| Crystal | Symmetry | System | Functional | Remark | Result |
|---|---|---|---|---|---|
| ordered Ba$_{0.5}$Sr$_{0.5}$O$_{10}$ | P422 | [110] axis strained uniaxially by +2% | PBE+D3(BJ) | - | length of lattice vector a 5.766 Å; c-axis lattice parameter 9.048 Å; crystallographic density D$_x$ 3.009 g/cm³; ⟨d$_{NN}$⟩ 1.400 Å; d$_{max}$ from O to its first coordination shell 1.278 Å; mean ε$_{trans}$ -0.666 % |
| MoCrB$_4$ | P6/mmm | [1-100] axis strained uniaxially by +1.5% | PBE | - | length of lattice vector a 3.054 Å; c-axis lattice parameter 6.271 Å; crystallographic density D$_x$ 6.322 g/cm³; ⟨d$_{NN}$⟩ 1.950 Å; distance from chromium to the closest atom in its first coordination shell 2.291 Å; d$_{max}$ from Cr to its first coordination shell 2.310 Å |
| P | - | freestanding sheet, biaxial in-plane strain ε = +0.8% | vdW-DF-C09 | - | elastic strain energy 1.219 meV/atom; average in-plane stress σ$_{2D}$ (+ tensile, − compressive) 0.686 N/m |
| AlTaO$_4$ | C2/m | - | HSE06@PBE | - | calculated band-gap energy 6.02 eV |
| Cd2SeTe | P3m1 | -1.5% biaxial strain in the (0001) plane | PBE | without LO-TO splitting | highest phonon wavenumber at q = 0 (without LO–TO splitting) 167 cm^-1 |
| AuCuAl$_4$ | I422 | - | EAM (force field) | - | V/N 17.3 Å³/atom |
| Y$_3$Ge$_6$N$_{11}$ | P4bm | - | PBE | - | V/N 14.0 Å³/atom |
| MgCuO2 | R-3m, No. 166 | - | PBE+D3(BJ) | - | mean density of states in a window of roughly ±0.2 eV centred on E$_F$ 0.792 states/eV per atom; ⟨v$_F$⟩ 1.319 10⁵ m/s; spin polarisation of the electronic states near the Fermi level -99.74 %; largest local spin magnetic moment μ$_{spin}$ 0.622 μB |
| Fe2SnBi3O8 | Ama2 | - | PBE+U | - | net spin moment 0.07 Bohr magnetons per atom |
| CsLaAu$_4$O$_8$ | I-4 | - | PBEsol | doubtful | direction-averaged hole mass m$_h$ (harmonic mean) 4.427 m0 |
| Y$_2$CdO$_4$ | I4/mmm | 4 GPa | MS2 | doubtful: so small a gap may close between the k-points | calculated band-gap energy 0.09 eV |
| ordered Na$_{0.75}$Li$_{0.25}$Ge | Pnma | - | PET-OMat-S+D3(BJ) (machine-learned potential) | - | Hill-averaged shear modulus G$_H$ 10.54 GPa; Young's modulus (Voigt–Reuss–Hill average) 27.67 GPa; VRH Poisson's ratio 0.313; polycrystalline longitudinal elastic wave velocity v$_l$ 3.378 km s⁻¹; polycrystalline transverse sound velocity 1.763 km s⁻¹; Debye temperature from elastic constants 208.2 K |
| CrTa | Cmmm | in the unit cell of GaTa | MACE-MPA-0 (machine-learned potential) | without LO-TO splitting | highest phonon wavenumber at q = 0 (without LO–TO splitting) 135 cm^-1 |
| tetragonal PbO | - | -1.5% (001) biaxial strain | LDA | - | elastic strain energy 3.707 meV/atom; average in-plane stress (tensile positive) -2.063 GPa |
| TaNbMo2S8 | Pm | -1.2% uniaxial strain along [010] | rVV10 | - | mean density of states in a window of roughly ±0.4 eV centred on E$_F$ 0.531 states/eV per atom; elastic strain energy 1.541 meV/atom; σ (uniaxial, tension positive) -2.237 GPa |
| MgZn$_5$O$_6$ | P3m1 | +1% (0001) biaxial strain | PBE | - | effective mass of electrons 0.20 m0 |